crystal & space group & case & theory & remark & calculated energy gap [eV] & experiment \\
\hline
Pb2MgSSe2 & Imm2 & - & DFT (r2SCAN) & - & 0.83 & - \\
Ta₄ON & I-4m2 & on the lattice of Ta4CN & AM05 & - & 0.00 & - \\
LaZnAl & Imm2 & -2% biaxial strain in the (001) plane & r2SCAN+SOC & - & 0.00 & - \\
B1 ZnSe & - & +1% biaxial strain in the (001) plane & HSE03 & - & 0.00 & unstrained ZnSe (zincblende, F-43m): band gap = 2.7 eV (298 K) \\
Ce₂Co₂Si₅Ge & Amm2 & - & DFT (r2SCAN) & - & 0.00 & - \\
ordered Mg₀.₈Zn₀.₂S & I4/m & - & hybrid DFT (HSE06) & - & 2.90 & - \\
GaAl5N3As3 & P3m1 & on the lattice of GaAl5N3P3 & HSEsol & - & 0.00 & - \\
niobium telluride (Nb₃Te₂) & I4/mmm & +2% biaxial strain in the (001) plane & HSE06+D3(BJ) & - & 0.00 & - \\
tantalum phosphide (Ta₃P₅) & Cmcm & +3% biaxial strain in the (010) plane & DFT (r2SCAN) & - & 0.00 & - \\
Au-Zn compound Au₃Zn & P4/mmm & - & HSE12 & - & 0.00 & - \\
iron copper sulfide (FeCu₄S₄) & I-42m & +2% uniaxial strain along [001] & hybrid DFT (HSE06) & - & 0.00 & - \\
calcium ruthenium lead oxide (CaRuPb₂O₆) & R-3 & - & BLYP & - & 0.00 & - \\
2H-AgAlO₂ & - & -1.5% biaxial strain in the (11-20) plane & GAM & - & 1.65 & unstrained AgAlO2 (orthorhombic β, Pna21): band gap = 2.95 eV \\
Y₂O₂Te & I4/mmm & +1.6% uniaxial strain along [100] & EV93 & - & 1.07 & - \\
sodium lithium cadmium oxide (NaLiCdO₂) & P3m1 & - & hybrid DFT (HSE06) & - & 2.46 & - \\
GaAl₂P₂Sb & I-4m2 & +1% biaxial strain in the (001) plane & DFT (r2SCAN) & - & 1.26 & - \\
ordered BaS₀.₅Te₀.₅ & R3m & - & DFT-LDA & - & 2.09 & - \\
MgLa2HfO6 & R-3 & on the lattice of MgLa2GeO6 & SOGGA11 & - & 4.69 & - \\
Mo-Au-Zn compound MoAu₃Zn₂ & P4/mmm & on the lattice of MoRh3Zn2 & OFR2 & - & 0.00 & - \\
Ge₇S₂SeTe₄ & R3m & - & hybrid DFT (HSE06) & - & 0.42 & - \\
magnesium palladium arsenide (Mg₂Pd₃As) & R-3m & - & hybrid DFT (HSE06) & - & 0.00 & - \\
Ga₇N₃Sb₂As₂ & P1 & - & hybrid DFT (HSE06) & - & 0.73 & - \\
SrTiO3 & R-3 & - & SOGGA & - & 3.71 & SrTiO3 (perovskite, Pm-3m): band gap = 3.3 eV \\
Ba3Sc4O9 & R-3 & - & hybrid DFT (HSE06) & - & 5.12 & - \\
francium manganese chloride (FrMnCl₃) & P6₃/mmc & - & DD-PBE0 & not the ground state & 6.19 & - \\
HfZrGe2O8 & Cm & at 15 GPa & hybrid DFT (HSE06) & - & 6.01 & - \\
tin hafnium oxide (SnHfO₃) & P2₁/m & on the lattice of PbHfO3 & TPSSh & - & 2.66 & - \\
Cd3Zn2SSe4 & R3m & - & DFT (r2SCAN) & - & 1.16 & - \\
Sc₂GeS₄ & R-3m & on the lattice of Sc2GeSe4 & HISS+SOC & - & 0.00 & - \\
rubidium lanthanum oxide (RbLaO₂) & P6₃/mmc & on the lattice of KLaO2 & r2SCAN+D4 & - & 3.98 & - \\
B₂GaAl₂N₅ & I-4m2 & - & HISS & - & 4.61 & - \\
Ti3ZnN2 & P63/mmc & - & HISS & - & 0.00 & - \\